Computed values

r²SCAN+rVV10 predicts that the (3-1-24) surface of skutterudite Sn3Ir2Te3 [R-3] has a surface energy of 1.17 J/m2.
r²SCAN gives Ca3Ga3N5 [P-1] a theoretical band gap of 2.25 eV.